First-principles data

Q: What does DFT (PBEsol) give for YCoNi3Sn6 in Cm (-2% biaxial strain in the (001) plane)?
A: The DOS within ~0.4 eV of E<sub>F</sub> is 0.564 states/eV per atom, the strain energy per atom is 4.871 meV/atom and the average in-plane normal stress (+ tensile, − compressive) is -2.123 GPa.

Task: estimate the r2SCAN meta-GGA result for In<sub>7</sub>Ge<sub>5</sub> in Pmm2.
Answer: DOS within ~0.4 eV of E<sub>F</sub> 0.401 states/eV per atom

Task: estimate the BLYP result for CoPd<sub>5</sub> in P-62m (parallel spin configuration).
Answer: DOS within ~0.4 eV of E<sub>F</sub> 1.516 states/eV per atom, spin polarisation in the vicinity of the Fermi level -56.57 % and largest atomic spin magnetic moment 2.238 Bohr magnetons

Task: estimate the DFT (PBEsol) result for CaAgF<sub>4</sub> in I4/mcm.
Answer: DOS within ~0.4 eV of E<sub>F</sub> 0.437 states/eV per atom

Q: What does DFT-LDA give for Ag<sub>5</sub>Te<sub>2</sub>Se in C2/c (under biaxial strain of +2.4% in the (001) plane, other dimensions fixed) (remark: doubtful: the average over energy may be far from the value at the Fermi level itself, and can even change the other way)?
A: The DOS within ~0.4 eV of E<sub>F</sub> is 0.406 states/eV per atom.

Q: What does HSE06 hybrid DFT give for Zr3Pd4P4 in I-42m?
A: The DOS within ~0.4 eV of E<sub>F</sub> is 0.161 states/eV per atom.

Task: estimate the MGGAC result for HfTiSe<sub>2</sub>Te<sub>2</sub> in P3m1 (remark: doubtful: the average over energy may be far from the value at the Fermi level itself, and can even change the other way).
Answer: DOS within ~0.4 eV of E<sub>F</sub> 0.326 states/eV per atom

Task: estimate the DFT-LDA result for CrN in I4/mmm (-1% strain applied along the [100] axis).
Answer: DOS within ~0.4 eV of E<sub>F</sub> 0.825 states/eV per atom and largest atomic spin magnetic moment 1.988 Bohr magnetons
In the lab, unstrained CrN (NaCl type) shows an ordered moment of 2.4 μB (for Cr, low temperature, neutron diffraction).

Task: estimate the OFR2 result for VPt4S6Se4 in P3m1.
Answer: DOS within ~0.4 eV of E<sub>F</sub> 0.271 states/eV per atom, spin polarisation in the vicinity of the Fermi level 55.90 % and largest atomic spin magnetic moment 1.409 Bohr magnetons

Q: What does TM give for Ag<sub>10</sub>AlCd in C2/m (-0.75% equibiaxial strain in (010))?
A: The DOS within ~0.4 eV of E<sub>F</sub> is 0.282 states/eV per atom.

Task: estimate the DFT (PBEsol) result for Sn2Cu5S7 in C2 (+1.2% biaxial strain in the (100) plane).
Answer: DOS within ~0.4 eV of E<sub>F</sub> 0.361 states/eV per atom, strain energy per atom 1.454 meV/atom and average in-plane normal stress (+ tensile, − compressive) 1.093 GPa

Task: estimate the AM05 result for Pd<sub>5</sub>AuCu<sub>8</sub> in Amm2.
Answer: DOS within ~0.4 eV of E<sub>F</sub> 0.457 states/eV per atom

Q: What does DFT (PBEsol) give for Mn<sub>4</sub>Rh<sub>4</sub>CuIr<sub>3</sub>Si<sub>4</sub> in P-43m?
A: The DOS within ~0.4 eV of E<sub>F</sub> is 0.521 states/eV per atom, the spin polarisation in the vicinity of the Fermi level is 0.29 % and the largest atomic spin magnetic moment is 3.528 Bohr magnetons.

Q: What does HSE06 hybrid DFT give for HfMo<sub>2</sub>VN<sub>4</sub> in Cm (remark: doubtful: the cells may differ in a second way, such as a distortion that only some of them made, so their differences needn't come from the stated change)?
A: The DOS within ~0.4 eV of E<sub>F</sub> is 0.228 states/eV per atom.

Task: estimate the r2SCAN meta-GGA result for Zr<sub>3</sub>Te in I-4.
Answer: DOS within ~0.4 eV of E<sub>F</sub> 0.736 states/eV per atom, VRH shear modulus G 42.31 GPa, E<sub>Hill</sub> 112.7 GPa, single-crystal elastic constant C11 165.2 GPa, single-crystal elastic constant C12 96.62 GPa and single-crystal elastic constant C13 71.44 GPa

Q: What does DFT (PBEsol) give for In<sub>2</sub>BiS<sub>4</sub> in Imma (remark: doubtful: the average over energy may be far from the value at the Fermi level itself, and can even change the other way)?
A: The DOS within ~0.4 eV of E<sub>F</sub> is 0.257 states/eV per atom.

Q: What does HISS give for Ti7Ni6 in R-3m (-0.75% biaxial strain in the (0001) plane)?
A: The DOS within ~0.4 eV of E<sub>F</sub> is 0.822 states/eV per atom.

Q: What does TPSS give for In<sub>3</sub>Ga<sub>3</sub>PSb<sub>5</sub> in Pmm2?
A: The DOS within ~0.4 eV of E<sub>F</sub> is 0.415 states/eV per atom.

Q: What does HSE12s give for UPdSb<sub>2</sub> in P4/nmm (+2% equibiaxial strain in (001))?
A: The DOS within ~0.4 eV of E<sub>F</sub> is 0.386 states/eV per atom and the largest atomic spin magnetic moment is 2.024 Bohr magnetons.

Task: estimate the rMS-RPBEl result for Cu10AlIn in P-62m (+2% biaxial strain in the (0001) plane).
Answer: DOS within ~0.4 eV of E<sub>F</sub> 0.289 states/eV per atom

Q: What does SCAN give for HfSnSe2Te2 in Pm (-1% biaxial strain in the (001) plane)?
A: The DOS within ~0.4 eV of E<sub>F</sub> is 0.261 states/eV per atom.

Q: What does HSE06 hybrid DFT give for MnPdSb<sub>4</sub> in P2/m (90° spin spiral)?
A: The DOS within ~0.4 eV of E<sub>F</sub> is 0.356 states/eV per atom and the largest atomic spin magnetic moment is 3.124 Bohr magnetons.

Task: estimate the HSE06+D3(BJ) result for TaMo<sub>3</sub>Se<sub>6</sub>Te<sub>2</sub> in P-6m2.
Answer: DOS within ~0.4 eV of E<sub>F</sub> 0.215 states/eV per atom

Q: What does HSE06 hybrid DFT give for FeSn<sub>2</sub> in Fddd (spin-restricted)?
A: The DOS within ~0.4 eV of E<sub>F</sub> is 0.517 states/eV per atom and the ΔE relative to the FM-initialized calculation is 1583 meV per Fe atom.

Q: What does DFT (PBEsol) give for Hf<sub>5</sub>Ti<sub>3</sub>Ta<sub>6</sub> in Pm?
A: The DOS within ~0.4 eV of E<sub>F</sub> is 1.262 states/eV per atom.

Q: What does r2SCAN meta-GGA give for Nb<sub>4</sub>Co<sub>3</sub>Ni<sub>3</sub>Cu<sub>2</sub> in Pm (-1.6% equibiaxial strain in (001))?
A: The DOS within ~0.4 eV of E<sub>F</sub> is 1.135 states/eV per atom, the strain energy per atom is 8.501 meV/atom and the average in-plane normal stress (+ tensile, − compressive) is -6.921 GPa.

Q: What does DFT-LDA give for FeZn<sub>2</sub> in Pnma?
A: The DOS within ~0.4 eV of E<sub>F</sub> is 0.573 states/eV per atom, the spin polarisation in the vicinity of the Fermi level is -38.83 % and the largest atomic spin magnetic moment is 2.185 Bohr magnetons.

Task: estimate the rMS-RPBEl result for Sc<sub>4</sub>Si<sub>5</sub>Ge<sub>3</sub> in Cm.
Answer: DOS within ~0.4 eV of E<sub>F</sub> 0.388 states/eV per atom

Task: estimate the DFT-LDA result for B<sub>2</sub>NSb in P3m1.
Answer: DOS within ~0.4 eV of E<sub>F</sub> 0.225 states/eV per atom

Q: What does DFT-LDA give for W in Im-3m?
A: The DOS within ~0.4 eV of E<sub>F</sub> is 0.501 states/eV per atom and the ω<sub>max</sub>(Γ) of the simulation cell is 174.5 cm-1.

Task: estimate the DFT (PBEsol) result for Sr<sub>2</sub>HfNiO<sub>6</sub> in P4/mmm (ordering with P4/mmm symmetry, 33% of pairs unlike).
Answer: DOS within ~0.4 eV of E<sub>F</sub> 0.817 states/eV per atom, spin polarisation in the vicinity of the Fermi level -23.58 % and largest atomic spin magnetic moment 0.338 Bohr magnetons

Q: What does r2SCAN meta-GGA give for VMo<sub>2</sub>Si<sub>3</sub>C<sub>6</sub> in P3m1 (remark: doubtful: the average over energy may be far from the value at the Fermi level itself, and can even change the other way)?
A: The DOS within ~0.4 eV of E<sub>F</sub> is 0.424 states/eV per atom.